First-principles data

r²SCAN predicts that Ir (Fm-3m, No. 225) (uniaxial tension along [100] superimposed on a constant hydrostatic tensile stress of 2 GPa, other stress components relaxed, stress and strain relative to the hydrostatic state) (remark: past the first instability in r2SCAN) has a separation of the neighboring iridium atoms pulled apart most under tensile loading to 27.5% strain of 3.056 Å and a separation of the neighboring iridium atoms pulled apart most under tensile loading to 30% strain of 3.091 Å.